formula, symmetry, case, theory, remark, result
(111) OsRb2Br6 surface, #225, thickness t = 11.9 Å, PBEsol, -, DOS near E_F (about ±0.2 eV) 0.593 states/eV per atom; spin polarisation in the vicinity of the Fermi level -99.46 %; largest local magnetic moment (spin contribution) 1.165 Bohr magnetons
(110) ZnMn surface, #221, thickness t = 6.2 Å, PBE, -, DOS near E_F (about ±0.2 eV) 0.861 states/eV per atom; spin polarisation in the vicinity of the Fermi level -54.03 %; largest local magnetic moment (spin contribution) 3.370 Bohr magnetons
(100) D022 Ni3V surface, -, thickness t = 7.1 Å, r²SCAN, -, DOS near E_F (about ±0.2 eV) 1.154 states/eV per atom
TaAsP, -, "(100)-cut slab, thickness: approx. 12 Å, indexing: ordered cell, substitution: Bi for outermost As", r²SCAN, "doubtful: the average over energy may be far from the value at the Fermi level itself, and can even change the other way", DOS near E_F (about ±0.2 eV) 0.286 states/eV per atom
(110) HfTi2CN2 surface, #139, thickness t = 6.6 Å, r²SCAN, -, DOS near E_F (about ±0.2 eV) 0.269 states/eV per atom
(100) Ga5W2 surface, #127, thickness t = 13.6 Å, r²SCAN+rVV10, -, DOS near E_F (about ±0.2 eV) 0.490 states/eV per atom
germanium carbide (GeC), #44, "two-dimensional structure, 1L", rev-vdW-DF2, doubtful, DOS near E_F (about ±0.2 eV) 0.301 states/eV per atom
iridium ditelluride (IrTe2), #164, -, LDA, -, DOS near E_F (about ±0.2 eV) 0.576 states/eV per atom; average electron speed at the Fermi level 5.989 10⁵ m/s
Pb3Si2C3, P3m1, "sheet, 2 layers", r²SCAN, -, DOS near E_F (about ±0.2 eV) 0.184 states/eV per atom
(110) TiHfGe2Si2 surface, #22, thickness t = 6.5 Å, PBEsol, -, DOS near E_F (about ±0.2 eV) 0.452 states/eV per atom
MoTaN2, #164, -, PBE, -, DOS near E_F (about ±0.2 eV) 0.385 states/eV per atom; average electron speed at the Fermi level 6.241 10⁵ m/s
(100) CuTi surface, #62, thickness t = 10.4 Å, PBE, -, DOS near E_F (about ±0.2 eV) 1.395 states/eV per atom